InGaZnO4 quenched into the amorphous state at 3 K ps⁻¹, Ga atom (bonded to 4 O at 1.80 to 1.90 Å), defect-free quenched configuration #3 by r²SCAN with semicore states (remark: such values missed their lab check; a learned potential made the glass) -> ⁷¹Ga C_Q -23.0 MHz